First-principles data

According to PBEsol, interstitial B at the 1/2⟨110⟩ edge dislocation in Cu (Fm-3m) (Burgers vector 1/2⟨110⟩, line along ⟨112⟩, glide plane (111), one defect per 8.7 Å of line) has a bulk value of the shortest B bond length of 1.93 Å and a Lowdin charge of B, bulk of -1.51 e.